CoAlO3 (space group P21/m, #11); r²SCAN+U+rVV10; formation energy -2.13 eV/atom
ZrNb2Tc (space group Immm, #71); r²SCAN; formation energy -0.24 eV/atom